Simulation summary

When As substituting for Se (next to 1 Mg and 3 Zn) in MgZnSe2 (P3m1) (1 in 18) is calculated with WC (remark: doubtful: it includes the strain energy of another functional's geometry), the energy of substitution is 2.4 eV. We ran DFT (PBEsol) on a neutral Th vacancy (6-fold site) in Th3Al2 (P4/mbm) (30-atom cell, Th-rich) and found that its E_form is 2.6 eV.